SrAg3F12 (R-3c) by r²SCAN => electrons per atom (filled shells, Ag 4d) 8.8, band centre from the Fermi level (filled shells, Ag 4d) -3.14 eV, electrons per atom (filled shells, F 2p) 5.5, band centre from the Fermi level (filled shells, F 2p) -1.98 eV